DFT results

## Ag4OS5 (No. 5)
vdW-DF2 results
remark: doubtful: it relaxed to a cell whose proportions differ from the given one's by over 8%
volume per atom: 21.6 Å^3/atom

## AgAuCdGeTe4 (No. 82)
GAM results
formation energy from the elements: -0.15 eV/atom

## CaLaPdRh (No. 5)
r2SCAN meta-GGA results
density: 6.880 g/cm^3
nearest-neighbor distance averaged over all atoms: 2.874 Å
mean nearest-neighbour (NN) distance of palladium for a coordination number of 9: 2.994 Å

## BaPbSe2 (P63/mmc)
r2SCAN meta-GGA results
volume per atom: 32.9 Å^3/atom

## Al3Au4 (No. 139)
EAM (force field) results
remark: doubtful: it relaxed to a cell whose proportions differ from the given one's by over 8%
volume per atom: 17.5 Å^3/atom

## N2NbZr (No. 51), lattice fixed to that of TaNbN2
r2SCAN meta-GGA results
electronic DOS in a window of about ±0.2 eV centered on the Fermi energy: 0.364 states/eV per atom

## WC-type tantalum carbide (No. 187)
DFT-LDA results
electronic DOS in a window of about ±0.2 eV centered on the Fermi energy: 0.790 states/eV per atom
average vF: 3.833 10⁵ m/s

## ThOF2 (Pmmn)
DFT (PBEsol) results
volume per atom: 12.4 Å^3/atom

## AlSnTe3 (No. 162)
SCAN results
hole effective mass mh* harmonically averaged over directions: 0.518 mₑ

## Al3MoTi4 (No. 123)
r2SCAN meta-GGA results
electronic DOS in a window of about ±0.2 eV centered on the Fermi energy: 0.668 states/eV per atom

## AgAlO2 (I-42d)
r2SCAN meta-GGA results
transverse wave speed cT in a polycrystalline solid: 2.249 km/s
elastic-constant Debye temperature TD: 325.3 K

## Hf2NiRu3 (No. 166)
optB88-vdW results
remark: doubtful: it includes the strain energy of another functional's geometry
formation energy from the elements: -0.39 eV/atom

## AuTbY2Zn2 (No. 164)
DFT (PBEsol) results
total magnetic moment per atom: 0.99 μB/atom

## AgCa4Pd4Zn (No. 12)
r2SCAN meta-GGA results
unit-cell edge length a: 7.209 Å
unit-cell parameter b: 8.579 Å
c-axis lattice parameter: 7.203 Å
density: 5.865 g/cm^3
nearest-neighbor distance averaged over all atoms: 2.736 Å
∠(a, c) of the conventional cell: 105.2 degrees

## Y2Sc2CSn2 (I4/mmm)
PET-OMAD-S (machine-learned potential) results
formation energy from the elements: -0.90 eV/atom

## ordered Mg0.5Cd0.5S (No. 160)
DFT (PBEsol) results
formation energy from the elements: -1.02 eV/atom